First-principles data

HSE06 hybrid DFT gives the (110) face of RuFeRhGa (F4̄3m) (thickness t = 8.4 Å) (remark: doubtful: it includes the strain energy of another functional's geometry) a specific surface energy of 2.33 J m-2.
HSE06 hybrid DFT predicts that Sc₁₀In₃Te₃ (P6̄2m) has a density of electronic states g(E) within roughly 0.4 eV on either side of the Fermi level of 0.590 states/eV per atom.
DFT-LDA predicts that the (112̄0) face of WSiC₂ (R3m) (thickness t = 7.7 Å) (remark: doubtful: it includes the strain energy of another functional's geometry) has a specific surface energy of 2.41 J m-2.
r2SCAN meta-GGA gives Hg2Zn3Te5 (R3m) an average electron effective mass of 0.05 m0.
HISS predicts that Ti₄Ir₂Co (R3̄m) has a theoretical bandgap energy of 0.00 eV.
r2SCAN meta-GGA gives a neutral missing Au atom (13-fold site) in MgAu₈Al₂ (P1̄) (simulation box of 33 atoms) a density of electronic states g(E) within roughly 0.4 eV on either side of the Fermi level of 0.249 states/eV per atom.
HSE06 hybrid DFT predicts that the (100) face of Hf₅N₄ (I4/m) (thickness t = 10.6 Å) has a density of electronic states g(E) within roughly 0.2 eV on either side of the Fermi level of 0.387 states/eV per atom.
TASK gives the (100) face of ordered Ga₀.₂Al₀.₈N (I4̄) (thickness t = 3.5 Å) an electron affinity (EA) of 3.69 eV.
GGA-PBEsol gives Mg2Cd6S3Se5 (Cm) a theoretical largest Eg near the Fermi energy of 0.925 eV and a theoretical energy gap between occupied and unoccupied states of 0.925 eV.
PET-OMat-S (machine-learned potential) gives Ag4Zn5 (I4/mmm) a C44 of 35.31 GPa, a Poisson's ratio (Voigt–Reuss–Hill average) of 0.405, a polycrystalline longitudinal sound velocity of 3.520 km/s, a speed of sound (shear waves, polycrystal) of 1.406 km/s and a θD from elastic constants of 187.9 K.
HSE06 hybrid DFT predicts that Sc₂CuS (Cmcm) (remark: doubtful: it includes the strain energy of another functional's geometry) has a formation energy per atom of -1.17 eV per atom.
PBEsol+DMFT predicts that a neutral missing Ti atom in titanium aluminide (TiAl) (I4₁/amd) (simulation box of 36 atoms) has a largest long-lived d-shell local moment in the paramagnetic state of 0.294 μ_B and a max. instantaneous d moment of 1.684 μ_B.